Computed values

At the DFT-PBE level, Rb3BO3 in P63/m shows a ΔEf of -1.84 eV/atom. According to DFT-PBE, TlBO3 in R-3c has a ΔEf of -1.52 eV/atom. According to DFT-r2SCAN, NaEuAu3P2 in R-3m has a ΔEf of -0.58 eV/atom. According to r2SCANh, chalcopyrite magnesium silicon nitride in I-42d has a ΔEf of -1.35 eV/atom. At the DFT-r2SCAN level, SnReF6 in R-3 shows a ΔEf of -2.30 eV/atom. At the DFT-PBE level, Na2LiAlF6 in Fm-3m shows a ΔEf of -3.13 eV/atom. According to DFT-r2SCAN, BaMnAs2 in Pmm2 has a ΔEf of -0.94 eV/atom. At the r2SCAN+D4 level, SCl3F3 in I-4 shows a ΔEf of -0.86 eV/atom.